Computed values

r2SCAN run on Ca2La4CoNi3 in Cm, -2% biaxial strain in the (001) plane (remark: without LO-TO splitting) finished: highest-frequency Γ mode without LO–TO splitting = 179 cm⁻¹
r²SCAN+rVV10 run on CrSe2 in R-3m finished: density ρ = 5.577 g/cm³, average nearest-neighbor distance = 2.486 angstrom, lattice parameter a = 3.486 angstrom, c-axis length = 17.82 angstrom, average Cr-site bond length (6 nearest neighbors) = 2.486 angstrom
PET-OMAD-S+D3(BJ) (machine-learned potential) run on Bi3SbS4Te2 in Cm finished: bulk modulus K = 48 GPa
r2SCAN run on LaZn in Pm-3m, at the lattice parameters of LuZn finished: electronic DOS in a window of about ±0.2 eV centered on the Fermi energy = 0.812 states/eV per atom, average band velocity magnitude at EF = 5.710 10⁵ m/s
PBEsol run on YTaC2 in R-3m finished: enthalpy of formation = -0.57 eV atom⁻¹
PET-MAD-S 1.6 (machine-learned potential) run on Pb2HfTiSe6 in P-1 finished: cell volume per atom = 27.5 Å3/atom
PBEsol run on Sr2RuRhSi2 in P-4m2 finished: bulk modulus K = 37 GPa
r²SCAN+D3(BJ) run on shirokshinite (KNaMg2Si4O10F2) finished: relative permittivity εr (electronic contribution, averaged over directions) = 2.368, n_avg (long-wavelength limit, mean over directions) = 1.539
HSE06 run on GdSeF in P4/nmm finished: hole effective mass mh* harmonically averaged over directions = 0.384 m_0, largest local spin magnetic moment μ_spin = 6.992 Bohr magnetons
HSE03 run on Ta2CTe2 in R-3m, on the lattice of Ta2CSe2 finished: theoretical E_gap = 0.00 eV
r2SCAN run on HfZr2MoN4 in P3m1 finished: electronic DOS in a window of about ±0.2 eV centered on the Fermi energy = 0.518 states/eV per atom
HISS run on Hf3S4Te2 in C2/m, +2% biaxial strain in the (100) plane, other dimensions held (remark: doubtful) finished: theoretical E_gap = 0.33 eV
SOGGA run on HfV2TaC4 in Pmm2 finished: electronic DOS in a window of about ±0.2 eV centered on the Fermi energy = 0.408 states/eV per atom
r2SCAN run on RbLiMgCl4 in I4mm finished: density ρ = 2.243 g/cm³, average nearest-neighbor distance = 2.463 angstrom, lattice parameter a = 4.750 angstrom, c-axis length = 16.97 angstrom, average Li-site bond length (9 nearest neighbors) = 3.485 angstrom
r2SCAN run on MoO3 in P-42_1m finished: theoretical E_gap = 1.51 eV [lab value: MoO3 (Pnma): band gap = 2.9 eV (crystalline)]
AM05 run on Zr2CuAl in I4/mmm finished: electronic DOS in a window of about ±0.2 eV centered on the Fermi energy = 0.765 states/eV per atom, average band velocity magnitude at EF = 4.037 10⁵ m/s